Hf1 Mg1 O12 S3 [R3c, no. 161]; DFT-r2SCAN; total magnetic moment per atom 0.00 μB per atom
Pt7 Rh1 [Fm-3m, no. 225]; DFT-r2SCAN; total magnetic moment per atom 0.41 μB per atom
Al3 As2 Cu1 Se2 [P-4m2, no. 115]; DFT-r2SCAN; total magnetic moment per atom 0.00 μB per atom
Pt2 Sb3 Te1 [P-3m1, no. 164]; r2SCAN+rVV10; total magnetic moment per atom 0.00 μB per atom
Br1 C1 Y1 [C2/m, no. 12]; rev-vdW-DF2; total magnetic moment per atom 0.00 μB per atom
Nb1 Sn1 Zr1 [I4/mmm, no. 139]; DFT-r2SCAN; total magnetic moment per atom 0.00 μB per atom
Al1 Sb1 Ta6 [Pm-3, no. 200]; DFT-r2SCAN; total magnetic moment per atom 0.00 μB per atom
Cr3S4-type FeTi2S4; DFT-r2SCAN; total magnetic moment per atom 0.31 μB per atom
Hg1 Mg1 Se4 Zn2 [I-42m, no. 121]; HSEsol; total magnetic moment per atom 0.00 μB per atom
Cu8 Hg1 Ho8 Pb7 [Fmm2, no. 42]; DFT-r2SCAN (remark: 4f moments left out); total magnetic moment per atom 0.00 μB per atom
Mo12CrSi23 [P1]; DFT-r2SCAN; total magnetic moment per atom 0.08 μB per atom
As12 Ge8 P4 W1 Zn7 [P1, no. 1]; DFT-r2SCAN; total magnetic moment per atom 0.00 μB per atom
N8 Ti7 Zr1 [Fm-3m, no. 225]; DFT-PBEsol; total magnetic moment per atom 0.00 μB per atom
Ga5 Ti2 [P4/mbm, no. 127]; DFT-r2SCAN (remark: the magnetic order is undecided); total magnetic moment per atom 0.00 μB per atom
Y4Ga2O9 [P21/c]; DFT-HSE06; total magnetic moment per atom 0.00 μB per atom
alpha-aluminum(III) oxide; r2SCAN+rVV10; total magnetic moment per atom 0.00 μB per atom
Cu4 Si1 [I4/m, no. 87]; DFT-r2SCAN; total magnetic moment per atom 0.00 μB per atom
O24 Os1 Sn11 [Pmmm, no. 47]; DFT-r2SCAN; total magnetic moment per atom 0.00 μB per atom
TbNiGe2 [Cmcm]; DFT-r2SCAN (remark: 4f moments left out); total magnetic moment per atom 0.00 μB per atom
Ga16 La16 O47 Se1 [C2, no. 5]; DFT-HSE06; total magnetic moment per atom 0.00 μB per atom
C1 Hf2 [P-3m1, no. 164]; DFT-r2SCAN; total magnetic moment per atom 0.00 μB per atom
Bi11 Nb1 O48 Sc12 [C2, no. 5]; r2SCANh; total magnetic moment per atom 0.00 μB per atom
F5 K2 Mo1 [P2_12_12_1, no. 19]; r2SCAN+U; total magnetic moment per atom 0.00 μB per atom
Cd5 Se1 Te4 [Imm2, no. 44]; r2SCAN+rVV10; total magnetic moment per atom 0.00 μB per atom